Calculated properties

monoclinic Sr2Ag2Ga (space group C2/m) by DFT-r2SCAN → density of states at the Fermi level 0.63 per eV per atom